Simulation summary

Task: estimate the PBEsol result for the band of the rock of CH3 bonded to C (mixed with the C-C stretch of CH bonded to two C and Pt; the lower in wavenumber of 2 such; one mode per cell) at the reacting site after the step Pt(MeCp)Me3 → Pt(MeCp)Me2* + Me* on Ru(0001), with a quarter layer of O in hcp hollows (2×2) (1.0 nm² cell) (remark: such values missed their lab check in r2SCAN+rVV10; the product may have lower forms).
Answer: wave number (harmonic) 939 cm-1

Q: What does r2SCAN+rVV10 give for a gain peak (mostly the O-H stretch of hydrogen-bonded OH bonded to three Al; the lower in wavenumber of 2 such) in the infrared difference spectrum (after less before, reacting groups only, field normal to the surface, 20 cm-1 line width) of the step O-H* + HfCl4 → O-HfCl3* + HCl on α-Al2O3(1-102) (hydroxylated, terminal OH: 4.1 nm⁻², bridging OH: 4.1 nm⁻²) (cell covering 1.2 square nanometres) (remark: such values missed their lab check in r2SCAN+rVV10; the product may have lower forms)?
A: The wave number (harmonic) is 2707 cm-1.

Task: estimate the rev-vdW-DF2 result for the band of the N-H stretch of hydrogen-bonded NH2 bonded to Hf and Si (one mode per cell) at the reacting site before the step N-HfCl3* + N2H4 → N-HfCl2(NHNH2)* + HCl (earlier: HfCl4 binds at N-H and loses Cl as HCl) on β-Si3N4(0001) with NH2 and NH coverages of 6.0 and 6.0 nm⁻² (cell covering 1.5 square nanometres) (remark: such values missed their lab check in r2SCAN+rVV10).
Answer: wave number (harmonic) 3208 cm-1

Q: What does PBEsol give for the band of the umbrella of CH3 bonded to In (2 modes per cell) at the reacting site after the step InMe3 → InMe2* + Me* on Rh(111) (clean) (cell covering 1.0 square nanometres) (remark: such values missed their lab check in r2SCAN+rVV10; the product may have lower forms)?
A: The intensity-weighted band center in the harmonic approximation is 1072 cm-1.

Task: estimate the PBEsol result for the band of the antisymmetric deformation of GeH3 bonded to Si (4 modes per cell) at the reacting site after the step Ge2H6(g) → GeH3* + GeH3* (at two top atoms that face each other across a trough (bare Si and bare Si)) on otherwise H-saturated Si(110) surface (cell covering 1.3 square nanometres) (remark: the product may have lower forms).
Answer: intensity-weighted band center in the harmonic approximation 832 cm-1

Task: estimate the rev-vdW-DF2 result for the band of the In-O stretch of OH bonded to In and Zn (mixed with the Al-O stretch of O bonded to Al, Ga and In; Ga-O stretch of O bonded to Al, Ga and In; 2 modes per cell) at the reacting site after the step O-H* + O-AlMe2* → (O)2AlMe* + CH4 (earlier: AlMe3 monomer binds at O-H and loses Me as CH4) on InGaZnO4 (amorphous, surface OH: 6.9 nm⁻²) (cell covering 1.2 square nanometres) (remark: such values missed their lab check in r2SCAN+rVV10; one small patch, and a learned potential made the glass; the product may have lower forms).
Answer: intensity-weighted band center in the harmonic approximation 458 cm-1

Q: What does PBEsol give for the band of the wag of CH2 bonded to two C (mixed with the wag of CH2 bonded to C and N; bend of OH bonded to Si; the higher in wavenumber of 2 such; one mode per cell) at the reacting site after the step O-H* + SiMe3(NC4H8) → O-SiMe2(NC4H8)* + CH4 on α-cristobalite SiO2(101) with 4.9 single silanols per nm² (1.6 nm² cell) (remark: such values missed their lab check in r2SCAN+rVV10; the product may have lower forms)?
A: The wave number (harmonic) is 1260 cm-1.

Task: estimate the r2SCAN result for the N_O-Ti_In complex in bixbyite In2O3 (Ia-3, no. 206) (charge 0, C1 symmetry, local vibrational mode: the 3rd highest of 3, mostly of atoms other than the defect's N, in a phonon gap) (remark: its lab check passed, but had no case like this; the structure may be metastable in r2SCAN; may lie within the host's longitudinal optical band).
Answer: wave number within the harmonic approximation 267 cm-1

Q: What does r2SCAN+rVV10 give for the band of the wag of NH2 bonded to two Mo (one mode per cell) at the reacting site before the step NH2* → NH* + H* (earlier: NH2 is adsorbed alone) on Mo(110) (clean) (cell covering 1.1 square nanometres) (remark: such values missed their lab check in r2SCAN+rVV10)?
A: The wave number (harmonic) is 694 cm-1 and the ν̃_harm with H replaced by ²H is 534 cm-1.

Q: What does PBEsol at r2SCAN's lattice give for interstitial C next to interstitial H in C (Fd-3m) (charge 0, Cs symmetry, local vibrational mode: the 2nd highest of 7, shared by the defect's C and H)?
A: The wave number within the harmonic approximation is 1838 cm-1.

Q: What does RPBE at r2SCAN's lattice give for C on O's site next to Sc on Hf's site in HfO2 (Pca21) (charge +3, at a 3-fold site of O, C1 symmetry, local vibrational mode: the 2nd highest of 3, an asymmetric O-C-O stretch) (remark: its lab check passed, but had no case like this)?
A: The wave number within the harmonic approximation is 1132 cm-1.

Task: estimate the r2SCAN result for the Be_Al-O_As complex in zinc-blende AlAs (charge 0, C3v symmetry, local vibrational mode: the 2nd highest of 7, 2-fold degenerate).
Answer: wave number within the harmonic approximation 465 cm-1, harmonic vibrational frequency (64-site supercell, single k-point) 466 cm-1 and harmonic vibrational frequency with ¹⁸O substituted for ¹⁶O at the defect O atom 446 cm-1

Task: estimate the HSE06 at r2SCAN's lattice result for O on As's site next to Si on Ga's site in zinc-blende GaAs (F-43m) (charge 0, Cs symmetry, local vibrational mode: the 2nd highest of 4, an asymmetric As-Si-As stretch).
Answer: harmonic vibrational frequency (64-site supercell, single k-point) 424 cm-1

Q: What does r2SCAN give for the Al_Y-Ca_Y complex in cubic Y2O3 (charge -1, C1 symmetry, further mode above the host's phonon bands: the highest of 2, largest on an O with 3 Y as neighbours)?
A: The wave number within the harmonic approximation is 649 cm-1.

Q: What does PBEsol give for the band of the O-H stretch of weakly hydrogen-bonded OH bonded to Al (the lower in wavenumber of 2 such; 6 modes per cell) on (0001) surface of AlN with three quarters of the outermost aluminum atoms bonded to OH and the remainder to H2O (cell covering 1.0 square nanometres) (remark: the slab has an unscreened polarization field)?
A: The intensity-weighted band center in the harmonic approximation is 3557 cm-1.

Task: estimate the rev-vdW-DF2 result for the band of the rock of CH3 bonded to Si (mixed with the wag of SiH2 bonded to C and Si; 2 modes per cell) at the reacting site after the step SiH3CH3(g) → SiH2CH3* + H* (at the two atoms of one dimer (bare Si and bare Si)) on clean Si0.25Ge0.75(001)-2×1 (2.5 nm² cell) (remark: the product may have lower forms).
Answer: intensity-weighted band center in the harmonic approximation 837 cm-1

Task: estimate the HSE06 at r2SCAN's lattice result for the Al_Hf-N_O complex in HfZrO4 (Pc, no. 7) (polar orthorhombic phase, Hf and Zr in alternate (001) planes, charge +1, at a 3-fold site of O, C1 symmetry, local vibrational mode: the only one, mainly a stretch of O-N) (remark: its lab check passed, but had no case like this).
Answer: wave number within the harmonic approximation 1008 cm-1

Task: estimate the RPBE at r2SCAN's lattice result for the N_O-V_Zn complex in wurtzite ZnO (P63mc, no. 186) (charge +1, C1 symmetry, local vibrational mode: the 3rd highest of 3, in a phonon gap) (remark: its lab check passed, but had no case like this; the defect's name may not fit its relaxed structure).
Answer: wave number within the harmonic approximation 343 cm-1

Task: estimate the PBEsol result for the band of the antisymmetric C-H stretch of CH3 bonded to N (the highest in wavenumber of 3 such; 2 modes per cell) at the reacting site after the step Hf(NMe2)4 → Hf(NMe2)3* + NMe2* on clean GaN(10-10) (cell covering 1.0 square nanometres) (remark: the product may have lower forms).
Answer: intensity-weighted band center in the harmonic approximation 3034 cm-1

Task: estimate the rev-vdW-DF2 result for the band of the symmetric Ir-Si stretch of SiH bonded to three Ir (mixed with the bend of IrH bonded to 9 Ir and Si; 2 modes per cell) at the reacting site after the step SiH2Cl* → SiH2* + Cl* (earlier: SiH2Cl2 dissociates at its bond to Cl) on Ir(111) (clean) (cell covering 1.0 square nanometres) (remark: such values missed their lab check in r2SCAN+rVV10; one H had left the Si atom beforehand, which the equation doesn't show; the product may have lower forms).
Answer: intensity-weighted band center in the harmonic approximation 442 cm-1

Task: estimate the rev-vdW-DF2 result for the band of the Si-O stretch of OH bonded to Si (2 modes per cell) at the reacting site after the step O-H* + MoO2Cl2 → O-MoO2Cl* + HCl on Si0.5Ge0.5(100) with OH at each dimer's Si site and H at its Ge site, arranged on alternate sides of the dimer row (cell covering 1.2 square nanometres) (remark: one random arrangement of the alloy; the product may have lower forms).
Answer: intensity-weighted band center in the harmonic approximation 802 cm-1